Simulation summary

We ran DFT (PBE) on GaAlO$_{3}$ (R3c) (-3% biaxial strain in the (0001) plane, other dimensions held) (remark: doubtful) and found that its half-trace of the in-plane stress tensor (compression negative) is -19.09 GPa.
We ran DFT (PBE) on zinc metasilicate (C2/m) (-2.4% biaxial strain in the (010) plane) and found that its half-trace of the in-plane stress tensor (compression negative) is -9.805 GPa.
When MoWO$_{6}$ (P4mm) (-2.4% biaxial strain in the (001) plane, other dimensions held) is calculated with DFT (PBE), the half-trace of the in-plane stress tensor (compression negative) is -11.76 GPa.
When monoclinic HfO2 (P21/c) (-2.25% biaxial strain in the (001) plane, other dimensions held) is calculated with DFT (r2SCAN), the half-trace of the in-plane stress tensor (compression negative) is -14.54 GPa.
When GaAlN$_{2}$ (P4/mmm) (-1.6% biaxial strain in the (001) plane) is calculated with WC (remark: doubtful), the half-trace of the in-plane stress tensor (compression negative) is -7.356 GPa.
We ran DFT (PBEsol) on Ge$_{5}$SiN$_{8}$ (F$\bar{4}$3m) (-3% biaxial strain in the (001) plane, other dimensions held) and found that its half-trace of the in-plane stress tensor (compression negative) is -20.32 GPa.
We ran rev-vdW-DF2 on tungsten trisulfide (Pm$\bar{3}$m) (+2.4% biaxial strain in the (111) plane) and found that its half-trace of the in-plane stress tensor (compression negative) is 2.622 GPa.
When Ge5Si3 (P3m1) (+3% biaxial strain in the (0001) plane, other dimensions held) is calculated with DFT (PBE), the half-trace of the in-plane stress tensor (compression negative) is 4.712 GPa.
We ran DFT (PBEsol) on HfZrSi$_{2}$O$_{8}$ (I$\bar{4}$m2) (-1.5% biaxial strain in the (001) plane) and found that its half-trace of the in-plane stress tensor (compression negative) is -6.432 GPa.
We ran SCAN on cubic CsPbBr3 (Pm-3m) (+2% biaxial strain in the (111) plane, other dimensions held) and found that its half-trace of the in-plane stress tensor (compression negative) is 0.815 GPa.
When HfZrTiSiO8 (P2) (+2% biaxial strain in the (100) plane, other dimensions held) is calculated with DFT (r2SCAN), the half-trace of the in-plane stress tensor (compression negative) is 8.188 GPa.
When dinickel boride (I4/mcm) (+1% biaxial strain in the (100) plane) is calculated with DFT (PBE) (remark: doubtful), the half-trace of the in-plane stress tensor (compression negative) is 3.836 GPa.
When germanium nitride (P31c) (+3% biaxial strain in the (11-20) plane, other dimensions held) is calculated with DFT (PBEsol), the half-trace of the in-plane stress tensor (compression negative) is 11.20 GPa.
When GeSi3O8 (P3) (+2% biaxial strain in the (10-10) plane) is calculated with DFT (PBE), the half-trace of the in-plane stress tensor (compression negative) is 3.228 GPa.
When SnSi$_{5}$C$_{2}$Ge$_{4}$ (Pm) (-1% biaxial strain in the (001) plane) is calculated with DFT (PBEsol), the half-trace of the in-plane stress tensor (compression negative) is -1.907 GPa.
We ran DFT (PBEsol) on Cs2PbO3 (Cmcm) (+3% biaxial strain in the (001) plane, other dimensions held) and found that its half-trace of the in-plane stress tensor (compression negative) is 2.397 GPa.